Calculated properties

We ran DFT (PBE) on oxygen at the nitrogen position (site 1 of 2) in beta-germanium nitride (space group No. 176) (dopant: O, 6.25%) and found that its calculated width of the largest electronic gap close to E_F is 1.584 eV and its calculated E_gap (HOMO-LUMO) is 0.000 eV.

When tellurium at the chlorine position in a sheet of PbCl2 (lead chloride) (dopant: Te, 4.17%) is calculated with DFT (PBEsol), the z_max − z_min of the atomic positions is 3.776 angstrom, the average of the 3 shortest interatomic distances from the doping site is 3.096 angstrom and the relative change in area per atom is -0.144 %.

When Ni3Nb(100) (space group No. 59) (8.4 Å thick layer) is calculated with DFT (PBEsol), the work function is 4.86 eV.

When zinc at the aluminum position in ScAlO3 (scandium aluminate) (space group No. 155) (site fraction 1/8) is calculated with DFT (PBE) (remark: doubtful: it includes the strain energy of another functional's geometry), the substitutional energy is 5.61 eV.

We ran DFT (PBEsol) on LiNbO3-type ZnGeO3 (space group R3c) and found that its calculated width of the largest electronic gap close to E_F is 1.638 eV and its calculated E_gap (HOMO-LUMO) is 1.638 eV.

We ran r²SCAN+rVV10 on V6AlSb (space group Pm-3) and found that its DOS near E_F (about ±0.4 eV) is 1.120 states/eV per atom.

We ran HSEsol on ZnHg2Te3(010) (space group No. 44) (20.6 Å thick layer) and found that its electron affinity is 4.49 eV.

We ran DFT (PBE) on Pt4GeSi(100) (space group No. 12) (10.0 Å thick layer) (remark: doubtful: it includes the strain energy of another functional's geometry) and found that its surface energy per unit area is 1.29 J/m^2.